compound & case & functional & remark & enthalpy change for the reaction at 298 K [kJ mol⁻¹] \\
\hline
gas-phase reaction Al(Me-amd)(C2H5)2 → Al(C2H5)2 + Me-amd & Me-amd: N,N'-dimethylacetamidinate & optB88-vdW//PBE0-D3(BJ) & not checked against measurements & 473.9 \\